Computed values

compound	space group	functional	electronic permittivity	refractive index	birefringence	reflectance below the gap	electronic polarisability [Å³ per formula unit]
LiSiBO$_{4}$	I$\bar{4}$	DFT-HSE06	2.57	1.60	0.008	0.054	5.39